DFT results

Crystal & Symmetry & System & Theory & Remark & Result \\
\hline
LaCoGe3 & I4mm & (001) surface, ending in Ge over La & r2SCAN & - & work function 4.47 eV \\
tetragonal YZn$_{12}$ (110) & I4/mmm, No. 139 & terminated by a half-occupied layer of Zn, with 2 Zn and 2 Zn beneath & r2SCAN & - & perpendicular relaxation of the outermost zinc atoms away from the slab's central plane -0.05 Å \\
WCoLa$_3$O$_6$S$_3$ & P6$_3$/m & substitutional Zr on the La site (Zr$_{La}$) & r²SCAN with HSE06 band edges & further charges may be stable & number of unpaired electrons in the +1 charge state 0.00; number of unpaired electrons in the 0 charge state 1 \\
Heusler Zr$_{2}$TiAl (110) & - & Zr$_{2}$TiAl-terminated, with Zr$_{2}$TiAl beneath & r2SCAN & - & surface energy per unit area 1.75 J m-2 \\
rock salt PbTe & - & Pb-on-Te antisite (PbTe), optimal growth conditions for forming the defect & r²SCAN+rVV10 with HSE06 band edges & - & E$_{form}$ at the VBM (q = +4) -0.14 eV; E$_{form}$ at the VBM (q = +3) 0.51 eV; E$_{form}$ at the VBM (q = +1) 1.01 eV; E$_{form}$ at the VBM (q = 0) 1.47 eV; E$_{form}$ at the VBM (q = -1) 1.95 eV; E$_{form}$ at the VBM (q = -2) 2.44 eV \\
tetragonal ordered Hf$_{0.5}$Zr$_{0.5}$O$_{2}$ & P-4m2, No. 115 & Zr vacancy (VZr) & r²SCAN with HSE06 band edges & - & number of unpaired electrons in the -2 charge state 0.00; number of unpaired electrons in the -4 charge state 0.00 \\
tetragonal Ba$_{3}$ZnON$_{2}$ & P4/mmm, No. 123 & K on the Ba site (KBa), site at 0 0 0, multiplicity 1, Wyckoff letter a & r²SCAN with HSE06 band edges & - & acceptor level (0/-) above E$_{v}$ 0.00 eV; acceptor level (0/-) below E$_{c}$ 1.29 eV \\
monoclinic Cu$_{2}$Al$_{2}$Te$_{3}$Se & C2, No. 5 & F on the Te site (FTe), 2a position (0, 0.74, 0), optimal growth conditions for forming this defect & r²SCAN+rVV10 with HSE06 band edges & - & formation energy ΔE$_{f}$ with the Fermi level at the center of the bandgap 2.69 eV \\
monoclinic AgCuGa$_{2}$Te$_{2}$Se$_{2}$ & C2, No. 5 & Se vacancy (VSe), optimal growth conditions for forming the defect & r²SCAN+rVV10 with HSE06 band edges & - & formation energy ΔE$_{f}$ with the Fermi level at the center of the bandgap 1.48 eV \\
tetragonal AgHg$_{2}$AlS$_{4}$ & I-42m, No. 121 & Sr on the Ag site (SrAg) & HSE06 & - & donor level (+/0) above E$_{v}$ 1.57 eV; donor level (+/0) below E$_{c}$ 0.00 eV \\
antiperovskite Na$_{3}$OCl (110) & - & terminated by a half-occupied layer of Na, with NaOCl beneath & r2SCAN & - & unoccupied surface-state position below the conduction band edge 0.45 eV; direction-averaged surface stress (tensile positive) 0.2 N/m \\
Sr2PtSn2 & C2/m & (001) surface, ending in SrSn over Sr & r2SCAN & - & surface energy per unit area 0.70 J m-2 \\